Simulation summary

[rev-vdW-DF2] clean monoclinic ZrO₂(1̄11), ordered monolayer of the carboxylic acid C12H24O3 (R-COOH → RCOO* + H*, R = 11-hydroxyundecyl, H* on a surface anion), 2.25 molecules per nm², 1 per cell (remark: this kind of calculation missed its lab check): film thickness from the topmost atom of the uncoated substrate to the topmost atom of the monolayer, ignoring hydrogen = 7.5 Å
[PBE0-D3(BJ)/SMD//B3LYP-D4] the aqueous cleavage of the Ti-O bond of Ti(OH)3-OTi(OH)3 (a cluster model of TiO2) by acid hydrolysis with H3O⁺, 6 further explicit waters, etchant at 1 mol/L, hydrolysis (remark: this method missed its lab check; includes the metal's uptake of water; the metal may hold too few waters; forms with a further bridge, which can be much lower, were left out): Gibbs free energy of association of the separated reactants into the reactant complex at 25 °C = -15.9 kJ mol⁻¹, Gibbs free energy of activation for Ti–O bond cleavage at 25 °C relative to the separated reactants = 34.5 kJ mol⁻¹, G_rel of the product complex (25 °C, reference: infinitely separated reactants) = 21.0 kJ mol⁻¹